{"formula": "the reaction CHNC(CH3)NCH* → CHNC(CH3)NC* + H* on Al/Ru-terminated RuAl(110)", "xc": "harmonic transition-state theory on RPBE//rev-vdW-DF2", "lg(k_fwd/s⁻¹) at 200 °C": 12.5, "lg(k_fwd/s⁻¹) at 300 °C": 12.6, "lg(k_fwd/s⁻¹) at 400 °C": 12.7, "base-10 logarithm of the per-site reverse rate constant in s⁻¹ at 300 °C and unit coverages": 4.6}
{"formula": "Ge–H bond scission by NH2O⁻(aq) in the SiGe model cluster GeH2(SiH3)–H", "case": "3 further explicit waters, etchant at 1 mol/L, associative path", "xc": "r²SCAN-D4/SMD//B3LYP-D4", "remark": "this method missed its lab check; ωB97M-V's barriers for Ge and SiGe are far above those from measured etch rates", "ΔG‡ at 25 °C (maximum rise in G from the reactants or any prior minimum) [kJ mol⁻¹]": 110.5, "log10 k (Eyring, per bond, k in s⁻¹, 25 °C, 1 M etchant)": -6.6}